Computed values

r2SCAN+rVV10 gives monoclinic rubidium tantalate an ε_STH − ε_VBM of 2.05 eV, a self-trapping energy EST of a hole of 0.81 eV and an O-centered hole polaron level depth of 2.05 eV.
DFT-r2SCAN predicts that TlO(OH) [Pmn21] has an ε_STH − ε_VBM of 0.56 eV and a self-trapping energy EST of a hole of 0.062 eV.
DFT-r2SCAN predicts that Zn2TiO4 [P4322] has an ε_STH − ε_VBM of 1.29 eV and a self-trapping energy EST of a hole of 0.466 eV.
r2SCAN+rVV10 predicts that C₆H₁₄O₄N₄S [C2/c] has an ε_STH − ε_VBM of 1.64 eV and a self-trapping energy EST of a hole of 0.75 eV.
r2SCAN+rVV10 predicts that otavite (cadmium(II) carbonate) [R3̄c] has an ε_STH − ε_VBM of 1.22 eV and a self-trapping energy EST of a hole of 0.44 eV.
r2SCAN+rVV10 gives BaCl₆Rb₂ [P1̄] an ε_STH − ε_VBM of 2.16 eV, a self-trapping energy EST of a hole of 0.85 eV and a hole hopping activation energy Ea of 0.31 eV.
r2SCAN+rVV10 gives F₇KO₄Re₂ [P2/c] an ε_STH − ε_VBM of 2.11 eV and a self-trapping energy EST of a hole of 0.79 eV.
DFT-r2SCAN gives CsErW2O8 [C2/c] an ε_STH − ε_VBM of 1.61 eV and a self-trapping energy EST of a hole of 0.533 eV.